When interstitial Ti near the interface of SiO2 on Si(001) (model 2) (1.0 Å into the Si from interface 1, bonded to 3 O + 1 Si at charge +2, bonded to 3 O + 1 Si at charge -1) is calculated with HSE06 (remark: one site in one model; not converged with the cell's size), the effective electron correlation energy, U_eff, of the defect in charge state +1 is 1.82 eV.
When an In vacancy near the interface of Al2O3 on As-terminated In0.5Ga0.5As(001) (8.4 Å into the In0.5Ga0.5As from interface 2, the lower As-terminated (001) face of In0.5Ga0.5As against Al2O3, at a site bonded to 4 As) is calculated with HSE06 (remark: one site in one model; the defect moves or rebonds away from this site; not converged with the cell's size; a broken-symmetry spin state; this method missed its lab check), the effective electron correlation energy, U_eff, of the defect in charge state 0 is -0.56 eV.
When a near-interface V_Si in the HfO2/SiO2/Si(110) gate stack (0.8 Å into the Si from interface 1, the upper (110) face of Si against SiO2, at a site bonded to 1 O + 3 Si) is calculated with HSE06 (remark: one site in one model; includes a wider rearrangement of the stack; this method missed its lab check), the effective electron correlation energy, U_eff, of the defect in charge state +1 is -0.17 eV.
We ran TASK on an O vacancy near the a-Al2O3/ZnO(11-20) interface (site in the amorphous Al2O3 film, 3.5 Å off interface 2, CN = 3 (Al)) (remark: one site in one model; a nearby site is lower; a lower state of another sort isn't counted; not converged with the cell's size; a lower structure may be missing; the same calculation in HSE06 missed its lab check) and found that its effective electron correlation energy, U_eff, of the defect in charge state +1 is 0.49 eV.
When a silicon vacancy close to the Si(111)/Si3N4 interface (0.7 Å into Si from interface 1, site bonded to 1 N and 3 Si) is calculated with r²SCAN (remark: one site in one model; a nearby site is lower; a lower state of another sort isn't counted; the same calculation in HSE06 missed its lab check), the effective electron correlation energy, U_eff, of the defect in charge state -1 is 0.48 eV.
We ran HSE06 on a Ga vacancy near the interface of SiO2 on the polar faces of Al0.25Ga0.75N (3.2 Å into the Al0.25Ga0.75N from interface 1, the metal face, (0001), of Al0.25Ga0.75N against SiO2, at a site bonded to 4 N) (remark: one site in one model; a broken-symmetry spin state; this method missed its lab check) and found that its effective electron correlation energy, U_eff, of the defect in charge state 0 is 0.63 eV.
When V_Ga near the interface of HfO2 with the (0001) face of GaN (depth 3.5 Å in GaN, interface 1 = Ga-polar (0001) GaN meeting HfO2, 4 N nearest neighbours) is calculated with TASK (remark: one site in one model; the defect moves or rebonds away from this site; includes a wider rearrangement of the stack; a broken-symmetry spin state; the same calculation in HSE06 missed its lab check), the effective electron correlation energy, U_eff, of the defect in charge state +1 is -0.54 eV.
We ran HSE06 (relaxed in HSE06) on oxygen interstitial defect in a-In-Zn-O, In/Zn = 1/2 (at a site where it rests at charge 0 as a peroxide ion, with O bonded to Zn at 1.97 Å, Zn at 2.08 Å, and O bonded to In at 2.13 Å, In at 2.23 Å, Zn at 2.42 Å) (remark: a learned potential made the glass; not checked against measurements, and a related check on crystals missed; one site in one model; includes a lasting rearrangement of the glass) and found that its correlation energy U is -0.78 eV.
We ran HSE06 on interstitial O near the interface of amorphous HfO2 on amorphous Al2O3 (0.1 Å into the amorphous Al2O3 from interface 2, bonded to 1 Al + 2 Hf + 1 O at charge 0, bonded to 1 Al + 2 Hf at charge -2) (remark: one site in one model; not converged with the cell's size; this method missed its lab check) and found that its effective electron correlation energy, U_eff, of the defect in charge state -1 is -0.56 eV.
When an O vacancy near the interface of Hf0.5Zr0.5O2/SiO2 on Si(001) (0.9 Å into the amorphous SiO2 from interface 2, the first interface of SiO2 with Hf0.5Zr0.5O2, at a site bonded to 1 Si + 1 Zr) is calculated with TASK (remark: one site in one model; includes a wider rearrangement of the stack; the same calculation in HSE06 missed its lab check), the effective electron correlation energy, U_eff, of the defect in charge state +1 is -2.88 eV.
We ran TASK on Zr_Si near the o-phase Hf0.5Zr0.5O2(100)/amorphous SiO2 heterointerface (site in the amorphous SiO2 film, 1.1 Å off interface 1, CN = 4 (O)) (remark: one site in one model; involves a charge at which the stack's own anions bond to each other; the same calculation in HSE06 missed its lab check) and found that its effective electron correlation energy, U_eff, of the defect in charge state +1 is -0.83 eV.
When interstitial C near the SiO2/4H-SiC interfaces on both polar faces (model 3) (interface 2, 4H-SiC (000-1) (C face)/amorphous SiO2, d = 5.0 Å into the SiO2, in the +2 charge state bonded to 1 O + 1 Si, in the -2 charge state to 1 O + 2 Si) is calculated with HSE06 (remark: one site in one model; includes a wider rearrangement of the stack; the defect moves or rebonds away from this site; this method missed its lab check), the effective electron correlation energy, U_eff, of the defect in charge state -1 is 0.94 eV.